First-principles data

Compound	System	Method	Remark	Result
CH3CH2OH* → CH2CH2OH* + H* on Ir(111) at an hfac precoverage of 1.9 nm⁻²	1.61 nm² cell, hfac: hexafluoroacetylacetonate	harmonic transition-state theory on rev-vdW-DF2	this method missed its lab check on clean surfaces' barriers; any barrier to entering the layer is left out	log10 of the reactive sticking coefficient at 300 °C, neglecting site blocking by the layer -0.9
dissociation of adsorbed CH3CH2OH into CH3CH2O* and H* on Ru(0001) carrying 0.6 p-cymene per nm²	1.59 nm² cell, cymene: p-cymene	harmonic transition-state theory on RPBE//rev-vdW-DF2	any barrier to entering the layer is left out	log10 of the reactive sticking coefficient at 300 °C, neglecting site blocking by the layer -9.3
the reaction MoCp2Cl2* → MoCpCl2* + (Cp)* on Mo(110) precovered with 1.7 (Cp) per nm²	1.75 nm² cell	harmonic transition-state theory on rev-vdW-DF2	this method missed its lab check on clean surfaces' barriers; the path may rise further; any barrier to entering the layer is left out; only an estimate, as no saddle converged; may be too fast, as any rise to the separated fragments isn't counted	log10 of the reactive sticking coefficient at 300 °C, neglecting site blocking by the layer 0.0
dissociation Si3H8* → SiH3SiH2SiH2* + H* on the mixed Ru/Si-terminated RuSi(110) surface (CsCl structure) precovered with 2.1 tmm per nm²	0.97 nm² cell, tmm: trimethylenemethane	harmonic transition-state theory on RPBE//rev-vdW-DF2	-	log10 of the reactive sticking coefficient at 300 °C, neglecting site blocking by the layer -6.0
reaction HCl* → Cl* + H* on Ni-terminated δ-Ni2Si(100) (axes b < a < c) precovered with 3.8 SiCl per nm²	surface cell area 1.05 nm²	harmonic transition-state theory on RPBE//rev-vdW-DF2	any barrier to entering the layer is left out	log10 of the reactive sticking coefficient at 300 °C, neglecting site blocking by the layer -2.0
the reaction WO2Cl2* → WOCl2* + O* on Si-terminated tetragonal WSi2(112) precovered with 14.5 Si per nm²	1.24 nm² cell	harmonic transition-state theory on r2SCAN+rVV10//rev-vdW-DF2	the same calculation in rev-vdW-DF2 missed its lab check on clean surfaces' barriers; the saddle has no imaginary mode on a rigid slab; the search may have missed a lower arrangement of the layer; the saddle is mainly another motion than the bond's breaking; may be too fast, as any rise to the separated fragments isn't counted	log10 of the reaction probability per gas-surface collision at 300 °C 0.0
reaction Rh(C2H4)2(acac)* → Rh(CH3C(O)CHC(CH2)O)(C2H4)2* + H* on Rh(111) precovered with 10.2 Si per nm²	1.57 nm² cell, acac: acetylacetonate	harmonic transition-state theory on RPBE//rev-vdW-DF2	the surface itself rearranges; may be too fast, as any rise to the separated fragments isn't counted	log10 of the reaction probability per gas-surface collision at 300 °C -2.8
surface step Ni(CO)4(ads) → Ni(CO)3(ads) + CO(ads) on Ni/Si-terminated NiSi(111) with a preadsorbed N(CH3)2 coverage of 2.6 nm⁻²	surface cell area 1.16 nm²	harmonic transition-state theory on RPBE//rev-vdW-DF2	the layer rearranges into a higher form than its reference, and a lower one may exist; any barrier to entering the layer is left out; may be too fast, as any rise to the separated fragments isn't counted	log10 of the reactive sticking coefficient at 300 °C, neglecting site blocking by the layer -24.7
the reaction Ni(CH2CHCH2)(Cp)* → Ni(Cp)* + CH2CHCH2* on Si-terminated NiSi2(111) precovered with 5.2 CH2CHCH2 per nm²	1.15 nm² cell	harmonic transition-state theory on RPBE//rev-vdW-DF2	the barrier may be too high, as the path starts above the reactants' lowest state; counts from the reactant's rearranged layer; the top may be too high, as its layer is in a higher form than the reactant's; the search may have missed a lower arrangement of the layer; the path may rise further; a lower path may have been missed; only an estimate, as no saddle converged; may be too fast, as any rise to the separated fragments isn't counted	log10 of the reactive sticking coefficient at 300 °C, neglecting site blocking by the layer -54.4
SiH2Cl2* → SiH2Cl* + Cl* on Nb-precovered, Si-terminated NbSi2(10-12) (16.9 Nb/nm²)	surface cell area 1.53 nm²	harmonic transition-state theory on optB88-vdW//rev-vdW-DF2	the same calculation in rev-vdW-DF2 missed its lab check on clean surfaces' barriers; the layer has a lower arrangement that the search missed; the surface itself rearranges; the layer is metastable; further bonds break past the saddle	log10 of the reaction probability per gas-surface collision at 300 °C 0.0
AlI3* → AlI2* + I* on a NiAl(110) slab (Al/Ni-terminated) with a preadsorbed Cp coverage of 3.7 nm⁻²	surface cell area 1.64 nm²	harmonic transition-state theory on RPBE//rev-vdW-DF2	the barrier may be too high, as the path starts above the reactants' lowest state; the saddle has no imaginary mode on a rigid slab; any barrier to entering the layer is left out; may be too fast, as any rise to the separated fragments isn't counted	log10 of the reactive sticking coefficient at 300 °C, neglecting site blocking by the layer -19.0
the reaction ScCp3* → Sc(cyclo[CCHCHCHCH])Cp2* + H* on Al/Sc-terminated Al3Sc(111) precovered with 15.3 Al per nm²	2.03 nm² cell	harmonic transition-state theory on RPBE//rev-vdW-DF2	the barrier may be too high, as the path starts above the reactants' lowest state; the surface itself rearranges; a lower path, on which other bonds change too, may exist; the barrier may be too low, as DFT didn't follow the whole path; may be too fast, as any rise to the separated fragments isn't counted	log10 of the reaction probability per gas-surface collision at 300 °C -15.6
reaction CoCp(CO)2* → Co(CO)2* + (Cp)* on Si-terminated CoSi2(111) precovered with 6.1 I per nm²	surface cell area 1.49 nm²	harmonic transition-state theory on RPBE//rev-vdW-DF2	the layer rearranges into a higher form than its reference, and a lower one may exist; the search may have missed a lower arrangement of the layer; a lower path may have been missed; only an estimate, as no saddle converged; may be too fast, as any rise to the separated fragments isn't counted; DFT didn't follow the whole path	log10 of the reactive sticking coefficient at 300 °C, neglecting site blocking by the layer -38.5
reaction AlH3(N(CH3)3)* → AlH3* + N(CH3)3* on Al/Ir-terminated IrAl(110) precovered with 3.9 Al per nm²	surface cell area 1.02 nm²	harmonic transition-state theory on r2SCAN+rVV10//rev-vdW-DF2	the same calculation in rev-vdW-DF2 missed its lab check on clean surfaces' barriers; the barrier may be far too high, as the path may not begin at the reactant's lowest pose; only an estimate, as no saddle converged; may be too fast, as any rise to the separated fragments isn't counted	log10 of the reaction probability per gas-surface collision at 300 °C 0.0
SiHCl3* → SiCl3* + H* on Si-terminated C54-TiSi2(111) with 8.8 Br/nm² preadsorbed	surface cell area 1.36 nm²	harmonic transition-state theory on r2SCAN+rVV10//rev-vdW-DF2	the same calculation in rev-vdW-DF2 missed its lab check on clean surfaces' barriers; the layer has a lower arrangement that the search missed; the surface itself rearranges; the search may have missed a lower arrangement of the layer; may include a further rebuilding of the surface; the layer is metastable; may be too fast, as any rise to the separated fragments isn't counted	log10 of the reactive sticking coefficient at 300 °C, neglecting site blocking by the layer -15.5
the reaction Al(CH3)2Cl* → Al(CH3)Cl* + CH3* on Al-terminated Al3Ta(110) precovered with 8.6 CH3O per nm²	1.4 nm² cell	harmonic transition-state theory on optB88-vdW//rev-vdW-DF2	the same calculation in rev-vdW-DF2 missed its lab check on clean surfaces' barriers; the layer has a lower arrangement that the search missed; the surface itself rearranges; the layer rearranges into a higher form than its reference, and a lower one may exist; may be too fast, as any rise to the separated fragments isn't counted	log10 of the reactive sticking coefficient at 300 °C, neglecting site blocking by the layer -14.9